DFT results

SiHI2 adsorbed on Si-terminated MnP-type RhSi(011) (axes b < a < c) precovered with 4.4 CH2CHCH2 per nm², lateral cell area: 1.58 nm²
functional: rev-vdW-DF2
remark: the layer rearranges into a higher form than its reference, and a lower one may exist
nearest-neighbour Si_ads–Rh_surf distance: 2.30 Å
nearest-neighbour H_ads–Rh_surf distance: 1.75 Å
nearest-neighbour I_ads–Rh_surf distance: 2.76 Å
longest I-Si bond length in the adsorbate: 2.68 Å
silicon–hydrogen bond length in the adsorbate: 1.66 Å